Calculated properties

rhombohedral PtNi2TeO6 (R3), under uniaxial strain of -2.4% in the [11-20] direction, other dimensions fixed by MACE-MPA-0 (machine-learned potential) => strain energy per atom 5.144 meV per atom, σ_uniaxial (tensile > 0) -5.923 GPa
rhombohedral BaSc2SnO6 (R32) by MACE-MPA-0 (machine-learned potential) => wavenumber of the lowest-lying optical phonon at the Brillouin zone centre (negative if imaginary) -168.4 cm^-1
orthorhombic Ca2Cu2VO5 (Cmmm) by r2SCAN => magnetic moment 0.00 μB/atom
PbSiGe2 (R3m), on the lattice of SnSiGe2 by r2SCAN+rVV10 => N(E) within ~0.2 eV of E_F 0.107 states/eV per atom
ZrSeTe, 2D sheet, in the unit cell of TiSeTe by HSE06 (remark: doubtful: this k-mesh is coarse for a metal) => E_vac − E_F 4.65 eV
trigonal ordered GaTe0.25Se0.75 (P-3m1), ordered, space group P-3m1, 0% unlike pairs by LDA => heat of formation -0.47 eV atom⁻¹
trigonal ZrS2 (P-3m1), (0001) in-plane biaxial strain of -1.5% by GW (G₀W₀@PBEsol) => calculated E_g^dir 2.228 eV
α-Si3N4 (P31c) by PBE+D3 => CBM effective mass 0.70 mₑ; vs measured: Si3N4 (amorphous): electron mass = 0.5 m_e (film, approximate value)